Simulation summary

1. a single Ti adatom on Rh(111) under 3% of biaxial tension: r²SCAN+rVV10 (remark: this method missed its lab check on metal adatoms; the slab's magnetism may be an artefact) adsorption energy referenced to the isolated gas-phase atom (negative if bound) -6.344 eV
2. gaseous MoCpH2, name: (cyclopentadienyl)dihydridomolybdenum: binary-encounter-Bethe (BEB) theory on G0W0 levels//ωB97X-D3(BJ) (remark: not checked against measurements) Maxwellian electron-impact ionization rate coefficient at Te = 2 eV 1e-15 m³/s, Maxwellian electron-impact ionization rate coefficient at Te = 3 eV 6.4e-15 m³/s, Maxwellian electron-impact ionization rate coefficient at Te = 5 eV 3.4e-14 m³/s, Maxwellian electron-impact ionization rate coefficient at Te = 10 eV 1.5e-13 m³/s
3. fluorinated α-Al2O3(0001), with 15.3 F per nm², reaction Al* + 3 F* + 3 iPrOH(g) → Al vacancy + Al(OiPr)3(g) + 3 HF(g) at a top Al atom (originally bonded to 3 O and 3 F), 1.37 nm² cell: RPBE//r²SCAN+rVV10 (remark: r2SCAN+rVV10 missed its lab check on which materials etch) overall energy of reaction per atom etched 4.20 eV
4. Cu (Fm-3m), adsorbed atomic Br on the (100) surface, unreconstructed, with the step along [011], on the vicinal (9 -1 1) surface with terraces 11.4 Å wide, one Br per 7.6 Å of step, with Br at the step, bonded to 2 Cu of the terrace, 2 Cu of the step's foot and 1 Cu of the step's edge: DFT (PBEsol) (remark: not checked against measurements; on a coarse k-mesh; may be a saddle) energy above the most favorable binding site at the step 0.22 eV
5. disilicon dinitride oxide (Cmc2₁), vanadium interstitial migration, path: the lowest for long-range travel along one line, charge +2: r2SCAN meta-GGA (remark: a rival form or path lies close; the supercell may bias an open shell's anisotropy; not checked against measurements) ∂Em/∂ε_biax in the (001) plane, tensile strain positive -113 meV/%, strain derivative of the migration barrier for uniaxial stress along [100] (tensile strain positive) 11 meV/%
6. substitutional Al on an In site near the amorphous Al₂O₃/amorphous In₃GaZn₂O₈ interface, a-Al₂O₃ side, 0.1 Å from interface 1, site with 5 O nearest neighbors: r2SCAN meta-GGA (remark: one site in one model; one charge is only metastable; the glass itself may hold the carrier; the same calculation in HSE06 missed its lab check) ε(+1/0) − E_VBM, a-In₃GaZn₂O₈ 0.01 eV
7. rhombohedral perovskite lanthanum aluminum oxide, nearest-neighbor Hᵢ–V(Al) pair, charge -2, C1 symmetry, local vibrational mode: the only one, mainly a stretch of O-H: r2SCAN meta-GGA (remark: the structure changed as it relaxed) harmonic vibrational frequency 3488 1/cm, ω_harm (defect H → D) 2540 1/cm, harmonic LVM frequency with one ¹⁶O located 0.98 Å from the defect H replaced by ¹⁸O 3476 1/cm
8. amorphous SrTiO3, reaction Sr-O + NH3 → Sr-NH2 + H-O of one molecule with one Sr-O bond, at one 2.61 Å bond picked for a low product, with the attacked Sr bonded to 8 O, and the leaving O to 1 Ti and 3 Sr at angles of 87°, 104° and 159° to the bond: PBE0-D3(BJ) on r²SCAN+rVV10 geometries (remark: the same calculation in r2SCAN+rVV10 missed its lab check on reaction energies; a learned potential made the glass; other bonds change too; the search is unsure in glasses with a metal; the attacked bond doesn't fully break) reaction energy relative to the gas-phase molecule and the pristine glass (negative = exothermic) -0.07 eV